crystal; case; method; result
zincite (zinc oxide); point defect Bi(Zn), charge state +1; PBEsol; "Bi–O distance to the 3 nearest O neighbors 2.20 Å; Bi–O stretching force constant for the 3 nearest O neighbors 9.5 eV/Å²; Bi–O distance (4th nearest O atom) 2.24 Å; spring constant along the line from bismuth to the 4th closest oxygen atom 7.4 eV/Å²"
α-Al2O3; bismuth replacing aluminum, zero net charge; HSE06; "Bi–O distance to the 3 nearest O neighbors 2.13 Å; Bi–O stretching force constant for the 3 nearest O neighbors 12.8 eV/Å²; bismuth–oxygen separation for the 4th to 6th closest neighbouring oxygen atoms 2.33 Å; Bi–O stretching force constant for the 4th to 6th nearest O atoms 3.4 eV/Å²"